Compound; Theory; Remark; Push-out barrier for step descent, from the upper edge [eV]; ΔE_ES for the exchange mechanism, E_TS(descent) − E_TS(terrace) [eV]
isolated Mo adatom at an Ni-alloyed close-packed step edge on Mo(110) (Ni in alternate edge sites); RPBE; "the same calculation in r2SCAN+rVV10 missed its lab check on barriers; the adatom is metastable, as it's lower once it enters or rearranges the surface; the added element's arrangement is assumed"; 0.364; 0.234
single Pd adatom at an A step (with a square microfacet) of Ti(0001); DFT (PBEsol); "the same calculation in r2SCAN+rVV10 missed its lab check on barriers; the program warned about an electronic state"; 0.489; 0.342